DFT results

compound; symmetry; case; functional; remark; result
Cr₅Mn(110); #12; d_slab = 10.6 Å; r2SCAN; -; N(E) within ~0.2 eV of EF 0.967 states/eV per atom
CaGa₂Al₂(100); #129; d_slab = 8.6 Å; r2SCAN+rVV10; -; N(E) within ~0.2 eV of EF 0.375 states/eV per atom
In₂PSb(101̄0); #164; d_slab = 6.9 Å; TM; doubtful; N(E) within ~0.2 eV of EF 0.323 states/eV per atom
Nb₅Pd₄Au(101); #123; d_slab = 11.1 Å; PBEsol; -; N(E) within ~0.2 eV of EF 0.949 states/eV per atom
TbIrSi₃; #107; -; PBEsol; -; "N(E) within ~0.2 eV of EF 1.603 states/eV per atom; spin polarisation near the Fermi level -83.61 %; maximum site-projected spin moment 5.809 μB"
CoGa2Al6; Immm; (010) surface, 11.9 Å film; r2SCAN; -; N(E) within ~0.2 eV of EF 0.385 states/eV per atom
Ca₃Mg₄Y₂(101̄1); #164; d_slab = 12.9 Å; r2SCAN+SOC; -; N(E) within ~0.2 eV of EF 1.003 states/eV per atom
CaPd₄Ge₂(001); #136; d_slab = 5.8 Å; HSE06; -; N(E) within ~0.2 eV of EF 0.326 states/eV per atom